{"compound": "rhombohedral magnesium hafnate (MgHfO3)", "space_group": "R-3", "method": "DFT (r2SCAN)", "incompressibility [GPa]": 161}